| formula | space group | case | method | remark | result |
|---|---|---|---|---|---|
| a-Al<sub>2</sub>O<sub>3</sub> (7.2 OH/nm²) | - | MoO2Cl2 adsorbed on a full inhibitor layer of CF3C2H4SH (bound by CF3C2H4SH + OH* → C3H4SF3* + H2O; 2.7 per nm²), less one molecule per cell,, supercell area of 1.11 nm² | r2SCAN+rVV10 | one patch of a glass that a learned potential made; the slab has a lower form | shortest distance from the molecule's Mo to an inhibitor's S 2.68 Å; height of the precursor's Mo above the undisturbed layer's top heavy atom -3.0 Å; net Bader charge of the adsorbed molecule -0.28 e |
| Ir(111) with one fcc-bound O atom per four top-layer Ir atoms (2×2 periodicity) | - | N atom (bonded to H and 2 C, and to Ir of the surface) of intact adsorbed pyrrole, areal coverage of 0.98 per square nanometer | r2SCAN ΔSCF on r2SCAN+rVV10 geometries | not checked against measurements; a bond of the surface opens | core-level N 1s binding-energy shift (relative to N bonded to H and 2 C in gaseous pyrrole, after adding the adsorbate-free surface's work function) -1.00 eV; initial-state part of the N 1s shift (relative to N bonded to H and 2 C in gaseous pyrrole, after adding the adsorbate-free surface's work function) 2.18 eV; final-state (screening) part of the N 1s shift (relative to N bonded to H and 2 C in gaseous pyrrole, after adding the adsorbate-free surface's work function) -3.18 eV |
| the reaction RhH(PF3)4* + H* → Rh(PF3)4* + H2* on Si-terminated MnP-type RhSi(011) (axes b < a < c) | - | - | RPBE//rev-vdW-DF2 | - | activation barrier from the separately adsorbed reactants 1.11 eV |
| polar orthorhombic Hf<sub>0.5</sub>Zr<sub>0.5</sub>O<sub>2</sub> (space group 29) with cation-site Mg at 3.12% and compensating O vacancies on 1.56% of the O sublattice | - | (111) film under -2% biaxial strain, one quasirandom Zr<sub>16</sub>Hf<sub>15</sub>MgO<sub>63</sub> supercell, lowest of the unconstrained polarization-reversal paths found, 32 f.u. reversed | HSE06 on r2SCAN+rVV10 geometries | - | calculated band gap (at the transition state) 5.38 eV |
| Sc-terminated ScSi(010) slab with Mo substituted at one Sc site 2.6 Å below the surface | - | axes c < a < b | BEEF-vdW on rescaled rev-vdW-DF2 geometries | the same calculation in rev-vdW-DF2 missed its lab check on pure metals; run without spin, though it may be magnetic; reference state: run without spin, though it may be magnetic | segregation energy (from the like site 4.8 Å deep, negative if this site is favored) 0.16 eV |
| an isolated pair of neutral Rh and Ag atoms | - | lowest electronic state found, relative to the separate atoms | scalar-relativistic Hartree-Fock | not checked against measurements | interaction energy (0.35 Å apart) 8380.2 eV; interaction energy (0.4 Å apart) 5742.5 eV; interaction energy (0.45 Å apart) 4105.6 eV; interaction energy (0.5 Å apart) 3037.2 eV; interaction energy (0.6 Å apart) 1736.8 eV; interaction energy (0.7 Å apart) 999.0 eV |
| gaseous Sr(OH)2 | - | name: dihydroxostrontium | CCSD(T)//ωB97X-D3(BJ) | not checked against measurements | vertical ionization energy 9.56 eV; adiabatic ionization energy 8.59 eV; vertical electron affinity 0.32 eV; adiabatic electron affinity 0.45 eV; anion vertical detachment energy 0.54 eV |
| C<sub>2</sub>H<sub>5</sub>* → C<sub>2</sub>H<sub>4</sub>* + H* on Ni(111) | - | - | RPBE//rev-vdW-DF2 | - | activation barrier from the adsorbed reactant 0.40 eV |
| GaN in the flat-layer P6_3/mmc-type hexagonal structure (planarity imposed), 33.3% of cation sites occupied by Gd | - | stress-free, Ga<sub>32</sub>Gd<sub>16</sub>N<sub>48</sub> SQS supercell, one configuration | HSE06 on r2SCAN+rVV10 geometries | this method missed its lab check; 4f levels left out | calculated band gap (counting any defect levels) 2.20 eV |
| 4H-SiC (P63mc) with In on 2.78% of the C sites (1.3×10²¹ cm⁻³) | - | periodic array of neutral dopants, site beside 4 Si (hexagonal), at the undoped r2SCAN lattice, site symmetry 3m, no spin-orbit coupling | r²SCAN | not checked against measurements; another form is close in energy, and other methods may prefer it | share of the conduction band edge on In 7.6 %; spin splitting of the conduction band edge (minority minus majority) 0.018 eV |
| Sn on Ta's site in amorphous Ru37Ta37N26 | - | mean over sites | r²SCAN | not checked against measurements; a learned potential made the glass; only 1 site gave a value; sites were chosen for an easy hop of the host's atom | barrier to hop into a neighbouring Ta vacancy 0.89 eV |
| HfSiO4 | I41/amd | Y on Si's site, with the pure elements as reservoirs | rev-vdW-DF2 with HSE06 band edges | not converged with the cell's size; not checked against measurements | formation energy with Fermi level in mid gap 2.93 eV; most stable charge with Fermi level in mid gap -1 e |
| quartz (silica) | P3<sub>2</sub>21 | C-for-Si substitution neighboring a C-for-O substitution, charge +1, C1 symmetry, local vibrational mode: the 3rd highest of 3 | r²SCAN | may lie within the host's longitudinal optical band | share of the mode's kinetic energy (on an O 1.35 Å from the defect's C) 0.37; share of the mode's kinetic energy (on the defect's C with the longer distance to its nearest O) 0.33; share of the mode's kinetic energy (on the defect's C with the shorter distance to its nearest O) 0.09; share of the mode's kinetic energy (on an O 1.28 Å from the defect's C, the higher in share of 2 such) 0.03; share of the mode's kinetic energy (on an O 1.28 Å from the defect's C, the lower in share of 2 such) 0.03; angle of the motion from the c axis (for the defect's C with the longer distance to its nearest O) 63 degrees |
| bilayer of MoSSe (S-Mo-Se from the bottom) on WSe2 in AbA AcA stacking | - | stacking written from the bottom layer up, anion sites capitalized, lattice mismatch fully accommodated by strain | optB86b-vdW | not checked against measurements; sensitive to the choice of valence shells | energy relative to AbA BaB stacking 72.52 meV per unit cell; interlayer spacing between the facing atomic planes 3.672 Å |
| gas-phase ion-pair formation e⁻ + GeF4(PMe3) → GeF3(PMe3)⁺ (as loosely held pieces) + F⁻ + e⁻ | - | - | B2GP-PLYP-D3(BJ)//ωB97X-D3(BJ) | not checked against measurements | thermochemical threshold energy at 0 K 7.12 eV |
| c-silicon | - | Zn on a lattice site neighboring N on a lattice site, charge 0, spin 1/2, about Cs symmetry, nucleus: N with 3 Si at 1.90 Å, part of the defect, 4.1 Å from the atom with the most spin | r2SCAN on HSE06 geometries | in a test radical the isotropic part was over 25% off the all-electron value | isotropic ¹⁴N hyperfine coupling a 0.29 MHz; axial ¹⁴N hyperfine coupling b (A∥ = a + 2b) 0.45 MHz |